When RhAu4 in I4/m is calculated with r2SCAN+rVV10, the density is 17.97 g/cm³, the energy above competing phases is 95 meV/atom, the cohesive energy is 4.12 eV/atom and the states at Fermi level is 0.45 per eV per atom.
We ran r2SCAN+rVV10 on Sc3Se4 in C2/m and found that its density is 4.74 g/cm³, its energy above competing phases is -11 meV/atom, its cohesive energy is 5.33 eV/atom and its states at Fermi level is 0.33 per eV per atom.
When ZrBi in Cmcm is calculated with r2SCAN+rVV10, the density is 9.96 g/cm³, the energy above competing phases is -50 meV/atom, the cohesive energy is 4.77 eV/atom and the states at Fermi level is 0.60 per eV per atom.
When SrIn2P2 in P63/mmc is calculated with r2SCAN+rVV10, the density is 4.83 g/cm³, the energy above competing phases is -72 meV/atom and the cohesive energy is 3.65 eV/atom.
In the lab, Cr3C2 (orthorhombic, Pnma) shows a density of 6.68 g/cm³ (theoretical density) and a cohesive energy of 5.67 eV per atom (atomization energy from thermochemical data at 298 K). When chrome carbide in Pnma (without spin polarization) is calculated with r2SCAN, the density is 6.93 g/cm³, the cohesive energy is 5.10 eV/atom and the states at Fermi level is 0.654 per eV per atom.
Measurements on Sr3Ga3N5 (P-1) find a density of 5.322 g/cm³ (triclinic, X-ray density). We ran r2SCAN on Sr3Ga3N5 in P-1 and found that its density is 5.34 g/cm³, its energy above competing phases is -2 meV/atom and its cohesive energy is 4.21 eV/atom.
When Ca7MnRu16O48 in P-31m is calculated with r2SCAN, the density is 5.05 g/cm³, the energy above competing phases is 29 meV/atom and the cohesive energy is 5.14 eV/atom.
We ran r2SCAN on CaMn4O8 in P21/c and found that its density is 4.59 g/cm³, its energy above competing phases is -5 meV/atom and its cohesive energy is 5.20 eV/atom.